Computed values

Q: What does DFT-PBE give for rhombohedral CdZnSn<sub>2</sub>O<sub>6</sub> [#146] (+3.6% shear strain between [0001] and [11-20])?
A: The mean distance to the nearest neighbour is 2.082 Å, the shortest distance from Cd to its first shell of neighbours is 2.215 Å and the longest distance from Cd to its first shell of neighbours is 2.593 Å.

Task: estimate the DFT-PBEsol result for hexagonal Nb<sub>6</sub>PbGe [#187] (on the lattice of V6PbGe).
Answer: mean distance to the nearest neighbour 2.683 Å and mean distance from the Nb site to its 12 nearest neighbours 2.733 Å

Q: What does DFT-PBEsol give for orthorhombic Ga<sub>4</sub>AlP<sub>4</sub>As [#44] (+1.6% biaxial strain in the (001) plane, other dimensions held)?
A: The mean distance to the nearest neighbour is 2.395 Å, the shortest distance from Al to its first shell of neighbours is 2.393 Å and the longest distance from Al to its first shell of neighbours is 2.452 Å.

Q: What does DFT-r2SCAN give for tetragonal zirconium oxide sulfide [#129] (-3.6% biaxial strain in the (110) plane, other dimensions held)?
A: The mean distance to the nearest neighbour is 2.311 Å, the shortest distance from S to its first shell of neighbours is 2.632 Å and the longest distance from S to its first shell of neighbours is 2.989 Å.

Q: What does DFT-PBEsol give for monoclinic MgHg<sub>3</sub>ZnTe<sub>5</sub> [#8] (on the lattice of MgCd3ZnTe5)?
A: The mean distance to the nearest neighbour is 2.730 Å and the mean distance from the Hg site to its 4 nearest neighbours is 2.813 Å.

Q: What does DFT-PBEsol give for cubic sodium hexafluorobismuthate [#225] (on the lattice of NaSbF6)?
A: The mean distance to the nearest neighbour is 2.029 Å and the mean distance from the Bi site to its 6 nearest neighbours is 2.005 Å.

Task: estimate the DFT-PBE result for cubic IrCu<sub>3</sub> [#225] (on the lattice of CoCu3).
Answer: mean distance to the nearest neighbour 2.484 Å and mean distance from the Ir site to its 8 nearest neighbours 2.484 Å

Q: What does DFT-PBEsol give for ordered Ba<sub>0.5</sub>Sr<sub>0.5</sub>HfO<sub>3</sub> [#123] (same cell size and shape as BaSrTi<sub>2</sub>O<sub>6</sub>)?
A: The mean distance to the nearest neighbour is 2.122 Å and the mean distance from the Hf site to its 6 nearest neighbours is 1.967 Å.